Computed values

r2SCAN+U run on triclinic Cu2NiTi3(PO4)6 (P1, triclinic) finished: V/N = 12.0 Å3/atom
r2SCAN meta-GGA run on orthorhombic GdCmS3 (Pnma, orthorhombic) finished: V/N = 22.6 Å3/atom